crystal, theory, remark, result
cubic Nb3Pt(111)/hexagonal ZnS(0001)A [4H polytype], r2SCAN+rVV10 with HSE06 band edges, this method failed a lab check: a barrier's change between two metals on one substrate, Schottky barrier Φ_n 1.01 eV; Schottky barrier Φ_p 2.43 eV
chalcopyrite MgGeP2(110)/orthorhombic PtO2(010) stack, r2SCAN+rVV10, -, W_sep 3.14 J m⁻²; shortest distance across the interface 1.60 angstrom; interface dipole -2.14 eV
Cr in contact with H-terminated diamond(001), r2SCAN, -, interface energy 3.76 J m⁻²
NiSi2 in contact with BAs(001), r2SCAN with HSE06 band edges, this method failed a lab check: a barrier's change between two contacts on one III–V crystal; this method failed a lab check: a barrier's change between two nitrides or other such compounds on Si or Ge, Schottky barrier Φ_n 1.40 eV; Schottky barrier Φ_p 0.36 eV